Calculations on MnMgKBr6 (space group P-31c) with HSE06 yield a theoretical E_gap of 0.52 eV. With r²SCAN with HSE06 band edges, we obtain for W on Ta's site in HoTaO4 (space group C2/c) (remark: further charges may be stable; 4f levels left out) a (+1/0) charge transition level above the VBM of 3.99 eV, a (+1/0) charge transition level below the CBM of 1.73 eV, a (0/-1) charge transition level above the VBM of 4.71 eV, a (0/-1) charge transition level below the CBM of 1.01 eV, a (-1/-3) charge transition level above the VBM of 5.45 eV and a (-1/-3) charge transition level below the CBM of 0.27 eV. With r2SCAN, we obtain for AgScP2O7 (space group C2) a r.m.s. amplitude of vibration of phosphorus parallel to the a axis at 298 K of 0.067 Å, a r.m.s. amplitude of vibration of phosphorus parallel to the b axis at 298 K of 0.073 Å, an rms displacement of P along c at 298 K of 0.067 Å, a r.m.s. amplitude of vibration of oxygen parallel to the a axis at 298 K of 0.097 Å, a r.m.s. amplitude of vibration of oxygen parallel to the b axis at 298 K of 0.094 Å and an rms displacement of O along c at 298 K of 0.097 Å. Calculations on AgCuZnSnTe4 (space group I-4) with r²SCAN+rVV10 yield an rms displacement of Sn along c at 298 K of 0.113 Å, a u_rms of Sn perpendicular to c at 298 K of 0.113 Å, an rms displacement of Te along c at 298 K of 0.115 Å and a u_rms of Te perpendicular to c at 298 K of 0.120 Å. Calculations on an O interstitial in SnSr2O4 (space group Cmce) with r²SCAN with HSE06 band edges (remark: further charges may be stable) yield a (+2/+1) charge transition level above the VBM of 0.01 eV and a (+2/+1) charge transition level below the CBM of 4.59 eV. With r2SCAN, we obtain for SnCu2S2 (space group Pm) a r.m.s. amplitude of vibration of sulfur parallel to the a axis at 298 K of 0.145 Å, a r.m.s. amplitude of vibration of sulfur parallel to the b axis at 298 K of 0.132 Å and an rms displacement of S along c at 298 K of 0.124 Å. With r²SCAN+rVV10, we obtain for AuCuNa2Br6 (space group P1) an electric field gradient (EFG) Vzz at gold nuclei of -2.71 ×10²¹ V/m² and an EFG asymmetry parameter η at the Au site of 0.81. With r2SCAN, we obtain for Pu2RbO6 (space group P-1) a net spin moment of 0.56 μB/atom. Calculations on SnCuCe (space group P63/mmc) with r2SCAN yield an optical absorption per unit volume of a small spherical particle in water between 400 and 700 nm of 18 μm²/μm³ and an optical absorption per unit volume of a small spherical particle in water between 700 and 1350 nm of 4.8 μm²/μm³. With r2SCAN, we obtain for CoSc3 (space group Cmcm) a number of electrons in occupied 3d states per Sc atom of 1.9, an occupied Sc 3d band centre relative to EF of -1.27 eV, a number of electrons in occupied 3d states per Co atom of 7.9 and an occupied Co 3d band centre relative to EF of -1.89 eV. With GW (G0W0@r²SCAN), we obtain for CuYBaSe3 (space group Cmcm) a theoretical E_gap of 2.13 eV. With r²SCAN+rVV10, we obtain for PtCoTe4 (space group P2/m) an electric field gradient (EFG) Vzz at platinum nuclei of 7.39 ×10²¹ V/m² and an EFG asymmetry parameter η at the Pt site of 0.50. With r²SCAN+rVV10, we obtain for Sn5Te7 (space group P-3m1) a lowest plasmon frequency of 15.48 eV and a hyperbolic spectral bandwidth Δ(ħω) of 0.00 eV. Calculations on electron carriers in Bi2Ge3Te6 (space group R-3m) with r²SCAN + SOC (remark: The undoped crystal's own electrons and holes change the coefficient by 10 μV/K or more up to 10¹⁹ per cm³ at 300 K, up to 10¹⁹ at 600 K and up to 10²⁰ at 900 K, and the second set's often at heavier doping and lower temperature too. Those values, of which some even have their sign reversed, hang on the gap, and on giving electrons and holes the same relaxation time. r2SCAN usually makes a gap too narrow. HSE06 gives these bands a gap of 0.19 eV) yield a thermopower at room temperature for a doping level of 1e+18 cm⁻³ of 17 uV/K. Calculations on CoCO5 (space group P1) with r²SCAN+U+rVV10 yield an electric field gradient (EFG) Vzz at cobalt nuclei of 10.2 ×10²¹ V/m², an EFG asymmetry parameter η at the Co site of 0.16, a size of the Co NMR quadrupolar coupling CQ of 103 MHz, a highest NQR transition frequency for Co of 22.1 MHz, an electric field gradient (EFG) Vzz at carbon nuclei of 2.95 ×10²¹ V/m² and an EFG asymmetry parameter η at the C site of 0.40. With r2SCAN, we obtain for the 197Au Mössbauer spectrum of ordered NaAuSe0.5S0.5 (space group Amm2) a ΔEQ(Au) of -5.68 mm/s, an electric field gradient (EFG) Vzz at gold nuclei of -53.1 ×10²¹ V/m² and an EFG asymmetry parameter η at the Au site of 0.23. Calculations on Zr2AtCl5 (space group Amm2) with r²SCAN+rVV10 shifted to the HSE06 gap yield an optical constant n at 589 nm of 1.57. Calculations on the 193Ir Mössbauer spectrum of SrLa2YIr (space group P4/mmm) with r2SCAN yield a ΔEQ(Ir) of -4.26 mm/s, an electric field gradient (EFG) Vzz at iridium nuclei of -27.6 ×10²¹ V/m² and an EFG asymmetry parameter η at the Ir site of 0.00. With r²SCAN+rVV10, we obtain for cubic aluminum phosphide (100) with a tetragonal Ga2AsP(001) [zincblende (100)] overlayer, lattice match 2 a reversible work per unit area to separate the interface into two free surfaces of 3.00 J/m2. Calculations on LaSe2 (space group P21/c) with HSE06 + SOC yield a relaxation-time-normalized electrical conductivity of the undoped crystal along its most conductive axis at room temperature of 1.5e-05 ×10¹⁸ per Ω m s and a σ2/τ (undoped, 300 K) of 9.7e-06 ×10¹⁸ per Ω m s. Calculations on NaLa2C3O9F (space group P-6m2) (temperature: 300 K) with r2SCAN yield an intragrain lattice thermal conductivity along c for a grain size of 100 nm of 2.5 W m-1 K-1. With r²SCAN + SOC, we obtain for IrFeY (space group Imma) a m_orb(Y) for M ∥ a of -0.009 μ_B, a m_orb(Ir) for M ∥ a of 0.040 μ_B and an orbital magnetic moment of yttrium with spins along the b axis of -0.007 μ_B. Calculations on IrPdAl2 (space group P4/mmm) with r2SCAN yield an electric field gradient (EFG) Vzz at iridium nuclei of -10.1 ×10²¹ V/m², an EFG asymmetry parameter η at the Ir site of 0.00, a size of the Ir NMR quadrupolar coupling CQ of 198 MHz and a highest NQR transition frequency for Ir of 99.2 MHz. With r²SCAN+rVV10, we obtain for SrCaCuAl (space group R3m) a size of the Ca NMR quadrupolar coupling CQ of 0.777 MHz, a highest NQR transition frequency for Ca of 0.166 MHz, an electric field gradient (EFG) Vzz at copper nuclei of 4.88 ×10²¹ V/m², an EFG asymmetry parameter η at the Cu site of 0.00, a size of the Cu NMR quadrupolar coupling CQ of 25.9 MHz and a highest NQR transition frequency for Cu of 13.0 MHz.